Simulation summary

formula	space group	case	theory	formation enthalpy [eV]
PtPdAgAl	No. 99	neutral Pd antisite on the Al site, 32-atom cell, from the pure elements	GGA-PBEsol	2.10